Simulation summary

formula, space group, method, heat of formation [eV atom⁻¹], experiment
CuCl, Pa-3, r2SCAN meta-GGA, -0.53, "CuCl (F-43m): formation enthalpy -138 kJ/mol, or -0.715 eV/atom (298 K)"
AuLu₁₇Sr₆O₃₂, Pm, HSE06 hybrid DFT, -3.33, -
NH₄CoCl₃, P6₃, r2SCAN+rVV10, -0.82, -
Zn₇La₂, Cmcm, DFT (PBE), -0.29, -
LaVTeO6, P-421m, r2SCAN+rVV10, -2.43, -
In₃CuTi₅, P6₃/mcm, DFT (PBE), -0.08, -
ordered Cs₀.₅K₀.₅AgCl₂, I4̄, r2SCAN+rVV10, -1.44, -
MgV2O6, I4122, r2SCAN meta-GGA, -2.54, MgV2O6 (C2/m): formation enthalpy -526.19 kcal/mol (298 K)
Al₂SrP₂, P6₃/mmc, HSE06 hybrid DFT, -0.83, -
URuB4, Cmmm, DFT (PBE), -0.54, -
Th₃Ge₂Se₂, I2₁3, r2SCAN meta-GGA, -1.41, -
FeCuRb₂Cl₆, Fm3̄m, r2SCAN+rVV10, -1.58, -
O3-ScNaO₂, -, r2SCAN meta-GGA, -3.11, -
Co₃OF₅, P2₁/m, r2SCAN meta-GGA, -2.01, -
Nb₂La₃N₆, I4/mmm, r2SCAN meta-GGA, -1.56, -
Al₆Co₃Ce, Cmcm, r2SCAN meta-GGA, -0.46, -
NaF, R3m, HSE06 hybrid DFT, -2.77, "NaF (rocksalt, Fm-3m): formation enthalpy -576.5 kJ/mol (298 K)"
CaNi2(BO3)2, Pnnm, r2SCAN+U, -2.28, -
Pb2ThO4, I4/mmm, r2SCAN meta-GGA, -2.48, -
AgRuPu₂, P4/mmm, DFT (PBE), -0.08, -
TiCrF₅, C2/c, r2SCAN+U+rVV10, -3.24, -
Fe₂Se₃ (ferric selenide), Cc, r2SCAN meta-GGA, -0.31, -
xenotime YPO4, I41/amd, r2SCAN meta-GGA, -3.30, -
MnDy₂SbO₇, Imma, r2SCAN+U, -2.90, -
Al₃Bi₄I₁₃, Pm, r2SCAN+D4, -0.55, -
K2Ge2TeO8, C2/m, r2SCAN+rVV10, -1.65, -
NiMgKF₇, Imma, r2SCAN meta-GGA, -2.66, -
HgPd, Pnma, r2SCAN meta-GGA, -0.18, HgPd (P4/mmm): formation enthalpy -11.3 kcal/mol
PdCuBa₂O₄, Pmma, r2SCAN meta-GGA, -1.80, -
NbBaLiS₄, I4̄, DFT (PBE), -1.39, -
VF₂ (vanadium(II) fluoride), Pbcn, r2SCAN+U+rVV10, -2.99, -
NbSrLiS₄, I4̄, r2SCANh, -1.57, -